DFT results

With r2SCAN+rVV10 with HSE06 band edges, we obtain for cubic TiCoSb(110) contacted by cubic YRh$_{2}$(110) (remark: this method failed a lab check: a barrier's change between two metals on one substrate) a Schottky barrier height for electrons of 0.72 eV and a Schottky barrier height for holes of 0.68 eV. With r2SCAN+rVV10, we obtain for the orthorhombic YCrO$_{3}$(110)/rhombohedral ZnPdF$_{6}$(01$\bar{1}$2) interface a work of separation of 2.28 J m-2, a shortest nearest-neighbour distance across the interface of 1.89 Å and an interface dipole potential of -4.01 eV.